{"formula": "Ga4Sb2O9", "sg": "Pbam", "xc": "HSE06", "computed smallest valence-to-conduction band separation at the same k-point [eV]": 4.12, "computed band gap in the presence of spin-orbit coupling [eV]": 4.04}
{"formula": "tetragonal Pt3Nb(114) surface", "sg": "I4/mmm, No. 139", "xc": "r2SCAN", "E_surf [J/m2]": 2.26}